According to DFT-r2SCAN, Hf1 Te1 W1 (P4/nmm) has a total magnetic moment per atom of 0.00 μ_B/atom.

At the DFT-r2SCAN level, C5 Nb6 O2 (R-3m) shows a total magnetic moment per atom of 0.00 μ_B/atom.